When the formation of trigonal-bipyramidal [HfF(OH)4]⁻(aq) from octahedral [HfF(OH)4(H2O)]⁻(aq) (both singlets) (water in the balanced reaction taken as liquid) is calculated with PBE0-D3(BJ)/SMD//B3LYP-D4 with no outer waters (remark: not checked against measurements), the ΔG° at 25 °C is 1.9 kJ mol⁻¹.
We ran DLPNO-CCSD(T)/CBS//B3LYP-D4 plus ωB97M-V/SMD solvation with no outer waters on the reaction of [TiOF(OH)3]²⁻ with HF in water to give [TiOF2(OH)2]²⁻ and H2O (remark: not checked against measurements, and ωB97M-V/SMD's mean absolute error on binding constants is 8.1 log units) and found that its log_10 K (25 °C) is 11.5.
When a system of two uncharged Ga atoms in free space (lowest-energy electronic solution found, vs. two non-interacting atoms) is calculated with scalar-relativistic LDA (remark: not checked against measurements), the E_int at R = 2 Å is -1.180 eV and the E_int at R = 2.2 Å is -1.829 eV.
When the step in which adsorbed CHCHCHCHCHCO and adsorbed O react to give adsorbed CCHCHCHCHCO and adsorbed OH on Rh(111) is calculated with harmonic transition-state theory on optB88-vdW//rev-vdW-DF2 (remark: the same calculation in rev-vdW-DF2 missed its lab check on barriers), the log10 of the forward rate coefficient in s⁻¹ per surface site at 200 °C, for unit coverages of the reactants is -0.4, the log10 of the forward rate coefficient in s⁻¹ per surface site at 300 °C, for unit coverages of the reactants is 2.0, the log10 of the forward rate coefficient in s⁻¹ per surface site at 400 °C, for unit coverages of the reactants is 3.7 and the log10(k_rev/s⁻¹) at 300 °C, per site at unit coverages is 2.3.
When the reaction Si-O + NH3 → Si-NH2 + H-O of one molecule with one Si-O bond in organosilicate glass (SiCOH) with one methyl group to each Si (modelled as Si22C22O33H66) (at one 1.63 Å bond picked as typical, with the attacked Si bonded to 3 O and 1 C, and the leaving O to 2 Si at an angle of 133° to the bond, with the molecule beside it, before it reacts) is calculated with r²SCAN+rVV10 (remark: the glass is a bond-switching model), the separation between the Si under attack and the departing O is 1.63 angstrom, the distance from the molecule-derived N to the attacked Si site is 5.01 angstrom, the distance d(N–H) between the molecule's N and the H being transferred is 1.02 angstrom and the O(leaving)–H(transferred) distance is 6.19 angstrom.
We ran GGA-PBEsol on the densely packed step exposing a triangular microfacet (step B) on the (111) facet of NiSi2 (fluorite structure, unreconstructed, terrace ending in a whole Si-Ni-Si layer, one layer high, from the vicinal (110) surface with terraces 4.4 Å wide, second lowest-energy edge termination in PBEsol at midway chemical potentials, whose least coordinated atom is Ni with 4 neighbours, with 1 fewer Si atom per period than the crystal and its terraces would have, for the Si atom with 8 neighbours within 2.80 Å) and found that its outward relaxation perpendicular to the vicinal surface relative to the bulk-terminated position is 0.04 angstrom and its average change from bulk in the lengths of bonds to neighboring atoms is -0.2 %.
We ran HSE06-D3(BJ)//r²SCAN+rVV10 on the reaction In* + 3 HCl(g) + 2 pyridine(g) → In vacancy holding 3 H + InCl3(py)2(g) (py = pyridine) at a top In atom (originally bonded to 5 O) on clean (111) surface of bixbyite In2O3 (1.78 nm² slab cell) (remark: not checked against measurements) and found that its overall reaction energy per atom removed is -3.72 eV.
When F at an interstitial site in amorphous In-Ga-Zn oxide (In:Ga:Zn = 4:2:3 at. ratio) (EF at the CBM, referenced to ½F2) is calculated with HSE (remark: a learned potential made the glass; not checked against measurements), the SD of E_form over sites (charge state -1) is 0.49 eV.
We ran DD-RSH-CAM on W on Al's site in AlSb (F-43m) (remark: spin-orbit coupling matters here, and is left out; less sure for a partly filled d or f shell) and found that its (+/0) CTL above the VBM is 0.76 eV, its (+/0) CTL below the CBM is 1.03 eV, its (0/-) CTL above the VBM is 1.17 eV and its (0/-) CTL below the CBM is 0.62 eV.
We ran transition-state theory on PBE0-D3(BJ) on the gas-phase reaction InMe2(dmp) + NH3 → InMe(NH2)(dmp) + CH4 (dmp: 3-dimethylaminopropyl) (remark: not checked against measurements; the barrier from the reactants' complex may be much higher) and found that its log10 of the effective first-order rate constant in s⁻¹ for 100 Pa of coreactant at 200 °C is -7.5, its log10 of the effective first-order rate constant in s⁻¹ for 100 Pa of coreactant at 300 °C is -5.8 and its log10 of the effective first-order rate constant in s⁻¹ for 100 Pa of coreactant at 400 °C is -4.5.
We ran r²SCAN+rVV10 on RuO4/Si(100)-(2×1)-Cl (one Cl bonded to each dimer atom) (coverage 0.85 per nm², reacted: split into Ru (on Si) and 4 × O (on Si), 4 Ru-O bonds opened) (remark: not checked against measurements; other products may be lower) and found that its ΔE_ads, reactive, from the gas phase (exothermic < 0) is -7.26 eV.
When a freestanding [100]-oriented nanowire, 1.16 nm in diameter, of RhAl (Pm-3m) (wire stoichiometry Al12Rh12, 24 atoms in the 1D unit cell, temperature 300 K, axial current flow) is calculated with PBEsol + non-self-consistent spin-orbit coupling on rescaled r²SCAN geometries (remark: not checked against measurements), the Sharvin conductance is 10.3 G₀, the ballistic conductance per unit cross-sectional area is 0.754 ×10¹⁵ S/m², the area-normalized ballistic conductance relative to bulk is 1.58 and the conductivity relative to bulk at the same constant relaxation time is 1.17.
We ran HSE06 ΔSCF on r²SCAN+rVV10 geometries on a C atom (bonded to H and 2 C; one of 5 alike) of intact adsorbed PhSH on a-HfO2 (6.7 OH/nm²) (at a coverage of 0.84/nm²) (remark: its lab check passed, but had no case like this; one small patch, and a learned potential made the glass) and found that its C 1s BE (vs. E_vac of the adsorbate-free surface, one-point calibration to experiment) is 289.70 eV.
We ran rev-vdW-DF2 on OH on Al/Ni-terminated NiAl(110) (remark: this method missed its lab check) and found that its formation energy with H2O(g) and H2(g) as reference states is -0.73 eV.
When an extra Na atom in amorphous Ta36Si14N50 (relaxed from the largest voids, mean over sites) is calculated with RPBE on r²SCAN geometries (remark: the same calculation in r2SCAN missed its lab check; a learned potential made the glass; the glass settled further at some sites; other atoms move most in some hops; single hops understate the barrier to diffusion), the smallest single-jump activation barrier is 2.22 eV and the E_sol at the TS of the minimum-barrier hop (vs. bulk Na) is 2.37 eV.
We ran rev-vdW-DF2 on an ordered monolayer of the phosphonic acid C18H39O3P (R-PO(OH)2 → RPO3* + H2, R = octadecyl) on unfunctionalized TiN(100) (4.48 molecules/nm², 2 per cell) (remark: not checked against measurements) and found that its Φ_bare is 3.19 eV.
When gaseous ZrCl(NH2)2 (name: diamidochlorozirconium) is calculated with binary-encounter-Bethe (BEB) theory on Hartree-Fock orbitals with an ωB97M-V threshold (remark: not checked against measurements; Hartree-Fock's electronic state may differ from DFT's), the total electron ionization cross section at 50 eV is 12.4 Å², the total electron ionization cross section at 70 eV is 13.0 Å², the total electron ionization cross section at 100 eV is 12.6 Å², the total electron ionization cross section at 200 eV is 9.94 Å², the total electron ionization cross section at 500 eV is 5.81 Å² and the total electron ionization cross section at 1000 eV is 3.52 Å².
When the 180° polarization domain wall on the (010) plane of orthorhombic Hf0.375Zr0.625O2 (space group No. 29, Pca2_1) (no phase flip of the tetragonal pattern, polar layers coincident across the wall, a single random decoration of 216 lattice sites) is calculated with r²SCAN+rVV10 (remark: not checked against measurements), the DW energy is 365 mJ/m² and the mean barrier for the wall to move one step, held flat (with oxygen staying in its cation tetrahedron) is 32 mJ/m².
We ran r²SCAN+rVV10 on an M-phase (P21/c) Hf0.5Zr0.5O2 (111) film with 5 layers of metal ions and vacuum on both sides (alternating Hf/Zr layers, 4 substitution(s) of 2 F for one O per 49 Å² cell on each side) (remark: not checked against measurements) and found that its tensile (+) or compressive (−) surface stress along the cell's 7.29 Å axis is -0.63 N/m, its diagonal component of the surface stress tensor perpendicular to the 7.29 Å lattice vector (tension taken as positive) is 1.07 N/m and its abs. shear surface stress (along the 7.29 Å cell axis) is 0.97 N/m.
We ran ωB97X-D3(BJ) on gaseous Cu(SiClF2) and found that its electric dipole moment is 5.67 D.
When molybdenum thermal ALD on the Mo(111) surface by alternating MoCl5 and O2 pulses (doses: 10 Pa for 2 s then 100 Pa for 10 s, with 5 s purges) is calculated with a mean-field microkinetic model on rev-vdW-DF2 (worse than guessing on published processes) (remark: this model missed its lab check; saturation is unsure, as dense layers rebuild the surface; no growth of Mo, with solid MoO2 favoured; that may be false, as this functional puts deposition too far uphill), the net areal density of Mo atoms added per cycle at 100 °C is 0.00 atoms/nm², the net areal density of Mo atoms added per cycle at 200 °C is 0.00 atoms/nm², the net areal density of Mo atoms added per cycle at 300 °C is 0.00 atoms/nm² and the net areal density of Mo atoms added per cycle at 400 °C is 0.00 atoms/nm².
We ran PBEsol on r²SCAN+rVV10 geometries on a short-circuited VN(111)/ZrO2(001)/VN(111) capacitor with a polar Pca2_1 film and V-terminated electrodes (d = 8 cation planes, B1-phase VN strained to be commensurate with the film, one domain, abrupt junctions, P referred to the cubic fluorite parent phase) (remark: the same calculation in r2SCAN+rVV10 missed its lab check; the electrode is strained by up to 5.0%; includes any change in the interface's bonding) and found that its change in electron Schottky barrier height on polarization reversal (P away from minus toward the electrode) is -0.20 eV.
We ran r²SCAN on a Ga atom (bonded to 4 O; 3.33 Å from the defect) at an O vacancy (charge +2; the missing O was bonded to 3 Ga and 1 Zn; nearest metals Ga at 2.1 Å, Ga at 2.3 Å, Ga at 2.8 Å, Zn at 2.9 Å and Ga at 3.1 Å) in amorphous oxide of Ga and Zn in the atomic ratio 5:1 (remark: not checked against measurements; a learned potential made the glass; includes a lasting rearrangement of the glass; without the cell's charged background, about 0.2 eV higher per unit of positive charge; with the core hole its sign may differ) and found that its Ga 1s binding energy shift in the initial-state approximation, relative to the Ga mean in the pristine film is 0.12 eV and its initial-state Ga 1s core-level binding energy shift relative to the same atom in the defect-free structure is 0.17 eV.
When F⁻ attack on a SiH2(OH)-Ge(SiH3)3 cluster representing SiGe with Si–Ge bond rupture in aqueous medium (3 extra explicit H2O, [etchant] = 1 M, associative pathway) is calculated with ωB97M-V/SMD//B3LYP-D4 (remark: this method missed its lab check), the relative Gibbs energy of the pre-reactive complex (25 °C, separated reactants as zero) is 16.9 kJ mol⁻¹, the ΔG‡(TS1) vs. separated reactants (Si–F formation, 25 °C) is 35.4 kJ mol⁻¹, the Gibbs energy change from the separated reactants to the first intermediate (adduct) at 25 °C is 16.8 kJ mol⁻¹, the free energy of the second transition state (Si–Ge bond breaking) relative to the isolated reactants at 25 °C is 44.0 kJ mol⁻¹, the ΔG(separated reactants → Int2) at 25 °C, with the bond cleaved and a new substituent on the central atom is -9.8 kJ mol⁻¹ and the free energy of the third activated complex (H transfer) relative to the sum of the individual reactant free energies at 25 °C is 15.3 kJ mol⁻¹.
When the gas-phase reaction La(OMe)3 + NH3 → La(NH2)(OMe)2 + MeOH is calculated with ωB97M-V, the imaginary frequency of the transition state (absolute value) is 390 cm⁻¹, the breaking N-H bond length in the transition state is 1.477 angstrom, the breaking La-O bond length in the transition state is 2.488 angstrom, the forming O-H bond length in the transition state is 1.101 angstrom and the forming La-N bond length in the transition state is 2.495 angstrom.
We ran RPBE on paired Mo and Al vacancies in Mo3Al (Pm-3n) (remark: not checked against measurements) and found that its pair binding energy (Al vacancy and Mo vacancy, energy cost of separating the pair) is -0.04 eV.
When a 5-atom Au cluster on Ta(110) (lowest heaped or upright form) is calculated with r²SCAN+rVV10, the shortest Au-Au internuclear distance in the cluster is 2.72 angstrom, the distance to the nearest surface Ta atom is 2.68 angstrom, the overall charge state of the cluster from Bader charge analysis is -2.87 e, the net spin magnetization of the cluster by Hirshfeld partitioning is 0.0 μ_B and the energy to detach the cluster from the support with its shape held frozen (positive if bound) is 15.08 eV.
We ran r²SCAN-D4//ωB97X-D3(BJ) on the gas-phase dissociative ionization e⁻ + In(vinyl) → In⁺ + C2H3 + 2 e⁻ (remark: not checked against measurements) and found that its thermochemical threshold Eth(0 K) is 8.29 eV.
We ran HSE06 on r²SCAN geometries on an In atom (bonded to 6 O; 3.46 Å from the defect) at interstitial H (charge -1; as a hydroxyl; nearest metals Zn at 2.6 Å, In at 2.7 Å, In at 2.8 Å, Zn at 2.9 Å and In at 3.1 Å) in amorphous oxide of In and Zn in the atomic ratio 2:1 (remark: such values missed their lab check, which had only other elements; a learned potential made the glass; it may ionize in a larger cell; metals trap two of the electrons, and in HSE06 such forms are almost never as stable as charge +1) and found that its quadrupole coupling constant C_Q of ¹¹⁵In is 243 MHz.
We ran optB88-vdW//rev-vdW-DF2 on CH2C(O)CH2O* → CH2C(O)CHO* + H* on Cu(111) (remark: not checked against measurements) and found that its reaction energy with each species adsorbed separately is 0.39 eV.
We ran ωB97M-V//ωB97X-D3(BJ) on the gas-phase ion-pair formation e⁻ + MgCpBr → MgCp⁺ + Br⁻ + e⁻ (remark: not checked against measurements) and found that its thermochemical threshold Eth(0 K) is 7.51 eV.
When Ta at an interstitial site in 4H-SiC (net spin moment: 0 μB for charge +1, 1 μB for charge 0) is calculated with DD-r²SCAN (remark: a lower electronic state was found; such barriers missed their lab check, and real ones can be far lower), the ΔEb for h⁺ capture (Marcus), initial charge state 0 is 1.80 eV.